DFT results

According to DFT (r2SCAN), ZrRh2Ir [P4/mmm] has a width of hyperbolic range of 0.00 eV and a mean interband ε2 from 800 to 2500 nm of 41. According to DFT (r2SCAN), Hf<sub>2</sub>NiZn<sub>3</sub> [Pmm2, no. 25] has a width of hyperbolic range of 0.00 eV and a mean interband ε2 from 800 to 2500 nm of 34. At the DFT (r2SCAN) level, Sr<sub>2</sub>MgZn<sub>6</sub> [P-3m1, no. 164] shows a width of hyperbolic range of 0.00 eV and a mean interband ε2 from 800 to 2500 nm of 54. According to DFT (r2SCAN), Mg<sub>7</sub>Zn<sub>2</sub>In<sub>2</sub> [C2/m, no. 12] has a width of hyperbolic range of 0.00 eV and a mean interband ε2 from 800 to 2500 nm of 86. According to DFT (r2SCAN), Ca<sub>2</sub>Au<sub>4</sub>Ga<sub>3</sub>Al [P-4m2, no. 115] has a width of hyperbolic range of 0.00 eV and a mean interband ε2 from 800 to 2500 nm of 42. According to DFT (r2SCAN), La<sub>2</sub>Pt<sub>4</sub>Ga<sub>3</sub>Si [P-4m2, no. 115] has a width of hyperbolic range of 0.00 eV and a mean interband ε2 from 800 to 2500 nm of 42. At the r²SCAN+rVV10 level, BaCaPd [Pmma] shows a width of hyperbolic range of 0.00 eV and a mean interband ε2 from 800 to 2500 nm of 33. According to DFT (r2SCAN), Y<sub>3</sub>Pd<sub>4</sub>In<sub>2</sub> [C2/m, no. 12] has a width of hyperbolic range of 0.00 eV and a mean interband ε2 from 800 to 2500 nm of 38. According to DFT (r2SCAN), Sc<sub>2</sub>MgIn<sub>9</sub> [P4/mmm, no. 123] has a width of hyperbolic range of 0.00 eV and a mean interband ε2 from 800 to 2500 nm of 63. At the DFT (r2SCAN) level, Ta3Cr [P4/mmm] shows a width of hyperbolic range of 0.00 eV and a mean interband ε2 from 800 to 2500 nm of 26. According to DFT (r2SCAN), AgSnSe<sub>2</sub> [P4/mmm, no. 123] has a width of hyperbolic range of 0.39 eV and a mean interband ε2 from 800 to 2500 nm of 13. According to DFT (r2SCAN), Ni<sub>4</sub>RhPt<sub>5</sub> [P4/mmm, no. 123] has a width of hyperbolic range of 0.00 eV and a mean interband ε2 from 800 to 2500 nm of 48.